## diamond (C), arsenic–vacancy pair, charge 0, spin 1/2, about C2h symmetry, nucleus: C with 4 C at 1.52 to 1.56 Å, 1.52 Å from the atom with the most spin, mean of 4 alike
r2SCAN on HSE06 geometries results
remark: in a test radical the isotropic part was over 25% off the all-electron value
isotropic ¹³C hyperfine coupling a: -4.99 MHz
axial ¹³C hyperfine coupling b (A∥ = a + 2b): 1.96 MHz

## 4H-SiC, pair made of a nitrogen dopant on a carbon site and a fluorine interstitial, 4H polytype, charge +1, spin 1/2, on the quasi-cubic site of C, about Cs symmetry, nucleus: C with 4 Si at 1.87 to 1.91 Å, 2.55 Å from the atom with the most spin, mean of 2 alike
DD-PBE0 on HSE06 geometries results
remark: this charge is never the stable one
isotropic ¹³C hyperfine coupling a: 23.1 MHz
axial ¹³C hyperfine coupling b (A∥ = a + 2b): 8.46 MHz
net spin on the atom (in its Voronoi cell): 0.075 electrons